DFT results

Formula, System, Theory, Sn-N Wiberg bond order (bond to the leaving group), Intrinsic atomic orbital charge on the central Sn [e], Intrinsic atomic orbital charge on the leaving N [e]
intermediate in the aqueous cleavage of the Sn-N bond of Sn(OH)3-NHSn(OH)3 (a cluster model of the oxidised surface of a nitride of Sn) by H2O2 (keeping its O-O bond), "3 further explicit waters, etchant at 1 mol/L, a path on which the metal first binds the new group; at this point: with the bond whole and a new group other than water on the metal", ωB97M-V/SMD//B3LYP-D4, 0.41, 1.91, -0.95